First-principles data

r²SCAN gives an In atom (bonded to 5 O; 3.94 Å from the defect) at interstitial H (charge -1; as H on metal; nearest metals In at 1.8 Å, In at 2.0 Å, In at 2.5 Å, In at 3.3 Å and In at 3.7 Å) in amorphous In2O3 (remark: not checked against measurements; a learned potential made the glass; usually not the lowest form at this charge; without the cell's charged background, about 0.2 eV higher per unit of positive charge; with the core hole its sign may differ) an initial-state In 1s binding-energy shift (relative to its element's mean in the defect-free film) of 0.29 eV and an initial-state In 1s binding-energy shift (relative to the same atom without the defect) of -0.24 eV.
r²SCAN gives an In atom (bonded to 6 O; 4.00 Å from the defect) at an O vacancy holding one H (charge -1; as H on metal; the missing O was bonded to 2 In and 1 Ga; nearest metals In at 2.0 Å, In at 2.0 Å, In at 3.4 Å, In at 3.4 Å and In at 3.5 Å) in amorphous oxide of In and Ga in the atomic ratio 3:1 (remark: not checked against measurements; a learned potential made the glass; metals trap two of the electrons, and in HSE06 such forms are almost never as stable as charge +1; without the cell's charged background, about 0.2 eV higher per unit of positive charge; with the core hole its sign may differ) an initial-state In 1s binding-energy shift (relative to its element's mean in the defect-free film) of 0.06 eV and an initial-state In 1s binding-energy shift (relative to the same atom without the defect) of 0.01 eV.
r²SCAN predicts that an In atom (bonded to 6 O; 3.76 Å from the defect) at an O vacancy holding two H (charge 0; as two H on metals; the missing O was bonded to 2 In and 1 Zn; nearest metals Zn at 1.9 Å, In at 2.0 Å, In at 2.1 Å, In at 3.1 Å and In at 3.4 Å) in amorphous oxide of In and Zn in the atomic ratio 1:1 (remark: not checked against measurements; a learned potential made the glass; includes a lasting rearrangement of the glass; with the core hole its sign may differ) has an initial-state In 1s binding-energy shift (relative to its element's mean in the defect-free film) of -0.36 eV and an initial-state In 1s binding-energy shift (relative to the same atom without the defect) of 0.01 eV.
r²SCAN predicts that an In atom (bonded to 4 O; 3.29 Å from the defect) at interstitial H (charge -1; as H on metal; nearest metals Zn at 1.6 Å, Zn at 2.6 Å, Ga at 2.7 Å, Zn at 3.1 Å and In at 3.1 Å) in amorphous InGaZnO4 of low density (5.24 g/cm³) (remark: not checked against measurements; a learned potential made the glass; usually not the lowest form at this charge; without the cell's charged background, about 0.2 eV higher per unit of positive charge; with the core hole its sign may differ) has an initial-state In 1s binding-energy shift (relative to its element's mean in the defect-free film) of 0.41 eV and an initial-state In 1s binding-energy shift (relative to the same atom without the defect) of -0.04 eV.
r²SCAN predicts that an In atom (bonded to 5 O; 3.96 Å from the defect) at an O vacancy holding one H (charge +1; as H on metal; the missing O was bonded to 2 In and 1 Ga; nearest metals Ga at 1.6 Å, In at 2.2 Å, In at 2.6 Å, In at 3.2 Å and In at 3.6 Å) in amorphous indium gallium zinc oxide with an atomic ratio of In:Ga:Zn = 3:1:1 (remark: not checked against measurements; a learned potential made the glass; without the cell's charged background, about 0.2 eV higher per unit of positive charge; with the core hole its sign may differ) has an initial-state In 1s binding-energy shift (relative to its element's mean in the defect-free film) of 0.06 eV and an initial-state In 1s binding-energy shift (relative to the same atom without the defect) of 0.24 eV.
r²SCAN predicts that an In atom (bonded to 6 O; 3.94 Å from the defect) at interstitial H (charge -1; as a hydroxyl; nearest metals Ga at 2.5 Å, In at 2.8 Å, Zn at 2.8 Å, Zn at 3.2 Å and Ga at 3.3 Å) in amorphous indium gallium zinc oxide with an atomic ratio of In:Ga:Zn = 3:1:2 (remark: not checked against measurements; a learned potential made the glass; it may ionize in a larger cell; metals trap two of the electrons, and in HSE06 such forms are almost never as stable as charge +1; without the cell's charged background, about 0.2 eV higher per unit of positive charge; with the core hole its sign may differ) has an initial-state In 1s binding-energy shift (relative to its element's mean in the defect-free film) of -0.28 eV and an initial-state In 1s binding-energy shift (relative to the same atom without the defect) of 0.09 eV.
r²SCAN gives an In atom (bonded to 6 O; 3.39 Å from the defect) at interstitial H (charge -1; as H on metal; nearest metals Zn at 1.7 Å, In at 1.8 Å, In at 2.7 Å, Zn at 3.3 Å and In at 3.4 Å) in amorphous indium gallium zinc oxide with an atomic ratio of In:Ga:Zn = 1:3:6 (remark: not checked against measurements; a learned potential made the glass; usually not the lowest form at this charge; without the cell's charged background, about 0.2 eV higher per unit of positive charge; with the core hole its sign may differ) an initial-state In 1s binding-energy shift (relative to its element's mean in the defect-free film) of -0.41 eV and an initial-state In 1s binding-energy shift (relative to the same atom without the defect) of -0.09 eV.
r²SCAN gives an In atom (bonded to 5 O and 1 H; to 5 O without the defect; 2.26 Å from the defect) at an O vacancy holding two H (charge 0; as two H on metals; the missing O was bonded to 4 In; nearest metals In at 2.1 Å, In at 2.2 Å, In at 2.6 Å, In at 2.6 Å and In at 3.3 Å) in amorphous indium gallium zinc oxide with an atomic ratio of In:Ga:Zn = 4:2:3 (remark: not checked against measurements; a learned potential made the glass; with the core hole its sign may differ) an initial-state In 1s binding-energy shift (relative to its element's mean in the defect-free film) of -0.21 eV and an initial-state In 1s binding-energy shift (relative to the same atom without the defect) of -0.12 eV.
r²SCAN predicts that an In atom (bonded to 5 O; 3.87 Å from the defect) at interstitial H (charge -1; as H on metal; nearest metals In at 1.9 Å, In at 1.9 Å, Zn at 3.0 Å, Ga at 3.3 Å and In at 3.4 Å) in amorphous indium gallium zinc oxide with an atomic ratio of In:Ga:Zn = 2:2:1 (remark: not checked against measurements; a learned potential made the glass; usually not the lowest form at this charge; without the cell's charged background, about 0.2 eV higher per unit of positive charge; with the core hole its sign may differ) has an initial-state In 1s binding-energy shift (relative to its element's mean in the defect-free film) of -0.58 eV and an initial-state In 1s binding-energy shift (relative to the same atom without the defect) of -0.04 eV.
r²SCAN gives an In atom (with a share of the trapped electrons; neighbours O at 2.04, 2.21, 2.39 and 2.39 Å; H at 1.89 Å; nearest metal Ga at 2.68 Å; 1.74 Å from the defect) at an O vacancy holding one H (charge -1; as H on metal; the missing O was bonded to 3 In and 1 Ga; nearest metals Ga at 1.6 Å, In at 1.7 Å, In at 2.3 Å, In at 2.5 Å and Ga at 3.7 Å) in amorphous indium gallium zinc oxide with an atomic ratio of In:Ga:Zn = 3:2:1 (remark: not checked against measurements; a learned potential made the glass; it may ionize in a larger cell; metals trap two of the electrons, and in HSE06 such forms are almost never as stable as charge +1; without the cell's charged background, about 0.2 eV higher per unit of positive charge; with the core hole its sign may differ) an initial-state In 1s binding-energy shift (relative to its element's mean in the defect-free film) of 0.03 eV and an initial-state In 1s binding-energy shift (relative to the same atom without the defect) of 0.00 eV.
r²SCAN gives an In atom (bonded to 6 O; to 5 O without the defect; 3.96 Å from the defect) at an O vacancy holding one H (charge -1; as H on metal; the missing O was bonded to 4 In; nearest metals In at 1.8 Å, In at 2.0 Å, In at 2.6 Å, In at 2.8 Å and In at 3.4 Å) in amorphous In-Ga-Zn oxide (In:Ga:Zn = 4:1:1) (remark: not checked against measurements; a learned potential made the glass; it may ionize in a larger cell; metals trap two of the electrons, and in HSE06 such forms are almost never as stable as charge +1; without the cell's charged background, about 0.2 eV higher per unit of positive charge; with the core hole its sign may differ) an initial-state In 1s binding-energy shift (relative to its element's mean in the defect-free film) of 0.24 eV and an initial-state In 1s binding-energy shift (relative to the same atom without the defect) of 0.51 eV.
r²SCAN gives an In atom (bonded to 6 O; 3.87 Å from the defect) at interstitial H (charge -1; as H on metal; nearest metals In at 1.8 Å, Ga at 1.9 Å, Ga at 3.2 Å, In at 3.3 Å and Ga at 3.7 Å) in amorphous oxide of In and Ga in the atomic ratio 1:2 (remark: not checked against measurements; a learned potential made the glass; usually not the lowest form at this charge; without the cell's charged background, about 0.2 eV higher per unit of positive charge; with the core hole its sign may differ) an initial-state In 1s binding-energy shift (relative to its element's mean in the defect-free film) of -0.21 eV and an initial-state In 1s binding-energy shift (relative to the same atom without the defect) of 0.00 eV.
r²SCAN predicts that an In atom (bonded to 4 O; to 5 O without the defect; 2.70 Å from the defect) at an O vacancy holding two H (charge +2; as one H on metal and a hydroxyl; the missing O was bonded to 4 In; nearest metals In at 2.0 Å, In at 2.3 Å, In at 2.4 Å, In at 2.7 Å and In at 3.6 Å) in amorphous indium gallium zinc oxide with an atomic ratio of In:Ga:Zn = 2:1:1 (remark: not checked against measurements; a learned potential made the glass; without the cell's charged background, about 0.2 eV higher per unit of positive charge; with the core hole its sign may differ) has an initial-state In 1s binding-energy shift (relative to its element's mean in the defect-free film) of 0.40 eV and an initial-state In 1s binding-energy shift (relative to the same atom without the defect) of 0.18 eV.
r²SCAN predicts that an In atom (bonded to 6 O; 3.80 Å from the defect) at an O vacancy holding one H (charge -1; as H on metal; the missing O was bonded to 1 In, 1 Ga and 1 Zn; nearest metals Ga at 1.8 Å, Zn at 2.1 Å, In at 2.7 Å, In at 3.0 Å and Zn at 3.0 Å) in amorphous indium gallium zinc oxide with an atomic ratio of In:Ga:Zn = 5:1:6 (remark: not checked against measurements; a learned potential made the glass; it may ionize in a larger cell; metals trap two of the electrons, and in HSE06 such forms are almost never as stable as charge +1; includes a lasting rearrangement of the glass; without the cell's charged background, about 0.2 eV higher per unit of positive charge; with the core hole its sign may differ) has an initial-state In 1s binding-energy shift (relative to its element's mean in the defect-free film) of -0.05 eV and an initial-state In 1s binding-energy shift (relative to the same atom without the defect) of -0.11 eV.
r²SCAN gives an In atom (with a share of the trapped electrons; neighbours O at 2.13, 2.14, 2.16, 2.31 and 2.61 Å; nearest metal In at 2.96 Å; 3.09 Å from the defect) at interstitial H (charge -1; as a hydroxyl; nearest metals In at 2.4 Å, In at 2.5 Å, Ga at 2.8 Å, In at 2.9 Å and In at 3.0 Å) in amorphous oxide of In and Ga in the atomic ratio 1:1 (remark: not checked against measurements; a learned potential made the glass; it may ionize in a larger cell; metals trap two of the electrons, and in HSE06 such forms are almost never as stable as charge +1; includes a lasting rearrangement of the glass; without the cell's charged background, about 0.2 eV higher per unit of positive charge; with the core hole its sign may differ) an initial-state In 1s binding-energy shift (relative to its element's mean in the defect-free film) of -0.06 eV and an initial-state In 1s binding-energy shift (relative to the same atom without the defect) of 0.27 eV.
r²SCAN predicts that an In atom (bonded to 5 O; to 6 O without the defect; 2.46 Å from the defect) at an O vacancy holding one H (charge +1; as H on metal; the missing O was bonded to 2 In and 2 Zn; nearest metals Zn at 1.9 Å, In at 2.1 Å, In at 2.5 Å, Zn at 3.0 Å and Ga at 3.4 Å) in amorphous In-Ga-Zn oxide (In:Ga:Zn = 1:1:2) (remark: not checked against measurements; a learned potential made the glass; without the cell's charged background, about 0.2 eV higher per unit of positive charge; with the core hole its sign may differ) has an initial-state In 1s binding-energy shift (relative to its element's mean in the defect-free film) of 0.78 eV and an initial-state In 1s binding-energy shift (relative to the same atom without the defect) of 0.38 eV.